First-principles data

Task: estimate the HSE result for aluminum-site osmium in alpha-Al2O3 (net spin 1 μB at charge -4 and 2 μB at charge -5, in a metastable form at charge -4) (remark: one charge is never the lowest (negative U); the same atoms are lower as another defect; a lower electronic state was found; an unsure charge correction; such values missed their lab check).
Answer: spectral width of the emission at T = 0 K (h⁺ capture, initial q = -5) 0.61 eV